crystal & symmetry & theory & electronic density of states near the Fermi level (within about 0.4 eV) [states/eV per atom] \\
\hline
YPd$_3$S$_4$ & Pm$\bar{3}$n, #223 & HISS & 0.245 \\